orthorhombic NiAu5 (space group Cmmm) by r2SCAN meta-GGA -> V/N 16 Å^3/atom